First-principles data

hydroxyl-terminated monoclinic HfO2(-111) with 2.3 terminal and 2.3 bridged OH per nm², band of the Ru-C stretch of CH bonded to two C and Ru (2 modes per cell) at the reacting site after the step O-H* + Ru(EtCp)(dmpd) → O-Ru(EtCp)* + Hdmpd (dmpd = 2,4-dimethylpentadienyl), slab model with a cell area of 1.3 nm² / DFT (PBEsol) (remark: such values missed their lab check in r2SCAN+rVV10; the product may have lower forms) / intensity-weighted band centre (harmonic) 430 cm⁻¹
Al2O3 on the In-terminated InP(001) surface, O atom (bonded to 1 P at 1.54 Å and 1 Al at 1.79 Å with an angle of 119°; bonded to the added P; 0.7 Å into the amorphous Al2O3 from the interface) at P on In's site (charge +2; 0.4 Å into the InP from the interface) in a stack / r2SCAN ΔSCF on HSE06 geometries (remark: atoms' shifts narrowly missed their lab check; one small model of the interface; includes a wider rearrangement of the stack; atoms move off their sites) / O 1s core-level shift (CLS) referenced to the same atom in the defect-free cell 2.41 eV